Simulation summary

hexagonal WN (10-10)/hexagonal LaGa2 (10-12) interface; r²SCAN+rVV10; work of separation W_sep: 2.07 J/m2; minimum interfacial distance: 2.36 angstrom; interfacial contact potential: 2.44 eV
W3Cd on amorphous Al2O3; DFT-r2SCAN (remark: a learned potential made the glass); work function of the separated electrode: 4.08 eV; unrelaxed work of adhesion: 1.25 J/m2
amorphous SiO2/HfO2 with an oxide layer of 75% Ga and 25% B; DFT-r2SCAN (remark: a learned potential made the glass); threshold voltage shift: 0.081 V; added thickness: 2.10 angstrom; energy difference ΔE per cation relative to the parent oxide crystal: 0.306 eV
cubic Na (100)/tetragonal TiAl (001) interface; r²SCAN+rVV10; work of separation W_sep: 1.34 J/m2; minimum interfacial distance: 3.13 angstrom; interfacial contact potential: -2.02 eV
cubic NbC (100)/monoclinic Ca3WO6 (10-1) interface; r²SCAN+rVV10; minimum interfacial distance: 1.98 angstrom; interface dipole barrier: 0.408 eV
Ir(001) on ZrO2-ended BaZrO3(001) (cubic perovskite structure); r²SCAN+rVV10 (remark: this method failed a lab check: a work of adhesion's change between two substrates); work of separation W_sep: 1.88 J/m2; metal–substrate work of adhesion Wa (not exceeding 2σ_metal): 1.88 J/m2; contact angle: 118 °
cubic Ti3InN (110)/tetragonal ZrSiS (001) interface; r²SCAN+rVV10; work of separation W_sep: 2.38 J/m2; minimum interfacial distance: 2.35 angstrom; interfacial contact potential: -1.32 eV
cubic Au (111)/orthorhombic Cu3Ge (100) interface, coincidence cell 3; r²SCAN+rVV10; work of separation W_sep: 2.30 J/m2; minimum interfacial distance: 2.54 angstrom; interfacial contact potential: 0.315 eV
Fm-3m Mg2Sn(111) on P3221 SiO2(10-10), fit 2; r²SCAN+rVV10; minimum interfacial distance: 1.89 angstrom
cubic FeRh (110)/hexagonal WC (10-10) interface; r²SCAN+rVV10; work of separation W_sep: 4.45 J/m2; minimum interfacial distance: 1.88 angstrom; interfacial contact potential: -0.578 eV
β-AlIn0.25Ga0.75O3–β-Al1.25Ga0.75O3 heterointerface, pseudomorphic on β-Al0.75In0.25GaO3(010); a dielectric-dependent hybrid + spin-orbit coupling; CBM of β-Al1.25Ga0.75O3 relative to β-AlIn0.25Ga0.75O3: 0.668 eV; calculated band gap Eg of β-AlIn0.25Ga0.75O3: 5.75 eV; calculated band gap Eg of β-Al1.25Ga0.75O3: 6.40 eV
orthorhombic cadmium diphosphide (CdP2) in Pna21; r²SCAN+rVV10; magnetic moment per atom: 0.00 μB per atom